Simulation summary

LAK on r2SCAN geometries predicts that an O atom (bonded to 2 In and 2 Ga; 3.27 Å from the defect) at an O vacancy (charge +2; the missing O was bonded to 3 Ga; nearest metals Ga at 2.0 Å, Ga at 2.1 Å, Ga at 2.2 Å, In at 3.2 Å and Ga at 3.7 Å) in In-Ga-O in the amorphous phase (In:Ga at. ratio 1:2) (remark: such values missed their lab check; a learned potential made the glass; includes a lasting rearrangement of the glass) has a ¹⁷O quadrupolar coupling constant C_Q of -3.29 MHz.